DFT results

[GFN1-xTB (tight binding)] Pt10SeS7 (space group P1) (remark: doubtful: it includes the strain energy of another functional's geometry): energy of mixing ΔE_mix (reference states: Pt5Se4 and Pt5S4, both in space group P21/c) = -0.221 meV/atom